| compound | theory | largest on-site spin moment [Bohr magnetons] |
|---|---|---|
| Ni-diopside (CaNiSi2O6) | WC | 1.603 |